Task: estimate the HSE06 hybrid DFT result for CdK3B5O10 [P21/c, no. 14] (remark: it relaxed far from the starting structure).
Answer: theoretical band-gap energy 5.38 eV

Q: What does HISS give for NaSb [P21/c, no. 14] (r2SCAN+rVV10 optimized structure)?
A: The theoretical band-gap energy is 1.11 eV.
In the lab, it shows a band gap of 0.8 eV (monoclinic, approximate).

Q: What does r2SCAN0 give for spinel Ga2ZnO4 (at the r2SCAN geometry)?
A: The theoretical band-gap energy is 5.55 eV.

Task: estimate the PBE0 result for zinc-blende GaAs [F-43m].
Answer: theoretical band-gap energy 1.88 eV
Experimentally, it has a band gap of 1.42 eV (300 K, bulk).